Calculated properties

Al2NP (No. 156), (11-20)-oriented surface, 5.2 Å thick layer / HSEsol / calculated minimum direct band gap: 2.440 eV
B2PSb (No. 156) / DFT-PBEsol / calculated minimum direct band gap: 1.110 eV